Simulation summary

Compound	System	Method	Remark	Core-level Al 2p3/2 binding energy (from the vacuum level of the adsorbate-free surface, calibrated to one measured line) [eV]
AlN(0001) with 3/4 ML of F (1 ML = one per top-layer Al atom)	surface Al atom (bonded to 3 N and F; 1.8 Å below the adsorbate-free surface's top heavy atom) beside intact adsorbed H2O, adsorption density 1.00 nm⁻²	PBEsol ΔSCF on r2SCAN+rVV10 geometries	its lab check passed, but had no case like this; the slab has an unscreened polarization field; the slab's own field lowers the top's lines by roughly 0.55 eV against the substrate's; its calibration, in a metal, may not carry over; a bond of the surface opens	80.83